Task: estimate the DFT (r2SCAN) result for rhombohedral Al₄C₂Ge in R3̄m.
Answer: cell volume per atom 14.3 Å^3/atom